Simulation summary

Q: What does ωB97M-V//r²SCAN+rVV10 give for the reaction Al* + 3 F* + 2 pyridine(g) → Al vacancy + AlF3(py)2(g) (py = pyridine) at a top Al atom (originally bonded to 5 F) on amorphous AlF3 (1.39 nm² cell) (remark: not checked against measurements; one site of one small amorphous model)?
A: The ΔE<sub>rxn</sub> per atom removed (overall reaction) is 1.42 eV.

Task: estimate the ωB97M-V//r²SCAN+rVV10 result for the reaction Mg* + 2 F* + CH3CN(g) → Mg vacancy + MgF2(CH3CN)(g) at a top Mg atom (originally bonded to 5 F) on MgF2(110) (1.58 nm² cell) (remark: not checked against measurements).
Answer: ΔE<sub>rxn</sub> per atom removed (overall reaction) 4.92 eV

Task: estimate the r²SCAN+rVV10 result for the etch reaction Ni(s) + 2 HCl(g) + N2H4(g) → NiCl2(N2H4)(g) + H2(g) of bulk Ni (space group Fm-3m).
Answer: ΔE<sub>rxn</sub> per atom removed (overall reaction) -0.33 eV

Q: What does rev-vdW-DF2//r²SCAN+rVV10 give for the etch reaction CoO(s) + 2 HCl(g) + 2 pyridine(g) → CoCl2(py)2(g) + H2O(g) (py = pyridine) of CoO (bulk) (space group Fm-3m) (remark: only r2SCAN+rVV10 has a lab check's verdict)?
A: The ΔE<sub>rxn</sub> per atom removed (overall reaction) is -2.01 eV.

Q: What does rev-vdW-DF2//r²SCAN+rVV10 give for the reaction Zr* + 4 F* + 2 CH4(g) → Zr vacancy + ZrF2(CH3)2(g) + 2 HF(g) at a top Zr atom (originally bonded to 6 F; already out on the surface, 6.4 Å from its lattice site) on fluorinated (-111)-oriented slab of monoclinic ZrO<sub>2</sub> with 18.0 × 10¹⁴ fluorine atoms per cm² (in a rebuilt form of the surface, 1.33 nm² cell) (remark: r2SCAN+rVV10 missed its lab check on which materials etch; the surface has many rebuilt forms, and lower ones may exist; the surface is metastable, as it has a lower form)?
A: The ΔE<sub>rxn</sub> per atom removed (overall reaction) is 6.78 eV.

Q: What does rev-vdW-DF2//r²SCAN+rVV10 give for the etch reaction BaF2(s) + CO(g) → BaF2(CO)(g) of bulk BaF2 (space group Fm-3m) (remark: only r2SCAN+rVV10 has a lab check's verdict)?
A: The ΔE<sub>rxn</sub> per atom removed (overall reaction) is 3.45 eV.

Q: What does r²SCAN+rVV10 give for the reaction Ga* + 3 F* + 3 Hdmae(g) → Ga vacancy + Ga(dmae)3(g) + 3 HF(g) (dmae = 2-dimethylaminoethoxide) at a top Ga atom (originally bonded to 3 F and 2 O) on fluorinated β-Ga<sub>2</sub>O<sub>3</sub>(010) with 11.6 F/nm² (1.37 nm² cell) (remark: this method missed its lab check on which materials etch; the surface is metastable, as it has a lower form)?
A: The ΔE<sub>rxn</sub> per atom removed (overall reaction) is 4.18 eV.

Q: What does r²SCAN+rVV10 give for the etch reaction SnF4(s) + 2 CH3SH(g) → SnF2(SCH3)2(g) + 2 HF(g) of bulk SnF4 (space group I4/mmm)?
A: The ΔE<sub>rxn</sub> per atom removed (overall reaction) is 1.60 eV.

Q: What does rev-vdW-DF2//r²SCAN+rVV10 give for the reaction La* + 3 Cl* + 3 NH3(g) → La vacancy + La(NH2)3(g) + 3 HCl(g) at a top La atom (originally bonded to 8 Cl) on (10-10) LaCl<sub>3</sub> surface (1.96 nm² cell) (remark: r2SCAN+rVV10 missed its lab check on which materials etch)?
A: The ΔE<sub>rxn</sub> per atom removed (overall reaction) is 8.84 eV.

Task: estimate the ωB97M-V//r²SCAN+rVV10 result for the reaction Zr* + 4 F* + DME(g) → ZrF4(DME)(g) (DME = 1,2-dimethoxyethane) at the added Zr atom (originally bonded to 6 F) on β-ZrF4(100) with one added ZrF4 unit (1.54 nm² cell) (remark: not checked against measurements).
Answer: ΔE<sub>rxn</sub> per atom removed (overall reaction) 0.60 eV

Q: What does ωB97M-V//r²SCAN+rVV10 give for the reaction Ti* + 4 F* + 2 HI(g) → Ti vacancy + TiF2I2(g) + 2 HF(g) at a top Ti atom (originally bonded to 4 O and 2 F) on fluorinated anatase TiO<sub>2</sub>(101), with 10.3 F per nm² (1.16 nm² cell) (remark: r2SCAN+rVV10 missed its lab check on which materials etch)?
A: The ΔE<sub>rxn</sub> per atom removed (overall reaction) is 4.36 eV.

Task: estimate the rev-vdW-DF2//r²SCAN+rVV10 result for the etch reaction MnCl2(s) + 2 CF3COOH(g) → Mn(CF3COO)2(g) + 2 HCl(g) of MnCl<sub>2</sub> (bulk) (space group R-3m) (remark: only r2SCAN+rVV10 has a lab check's verdict).
Answer: ΔE<sub>rxn</sub> per atom removed (overall reaction) 2.29 eV